r²SCAN+rVV10 gives AlInSe3 quintuple layer of α-In2Se3 type (Se-In-Se-Al-Se from the top) (the polar form is the one with its fourfold metal below, uniform polarization reversal at fixed lattice, starting with the fourfold metal below and sixfold above, s is the path length over all atoms) (remark: not checked against measurements) a relative energy at s = 0.35 Å of 9.8 meV per 5-atom cell, a relative energy at s = 0.71 Å of 34.3 meV per 5-atom cell, a relative energy at s = 1.07 Å of 67.1 meV per 5-atom cell, a relative energy at s = 1.43 Å of 102.5 meV per 5-atom cell, a relative energy at s = 1.8 Å of 137.3 meV per 5-atom cell and a relative energy at s = 2.16 Å of 172.8 meV per 5-atom cell.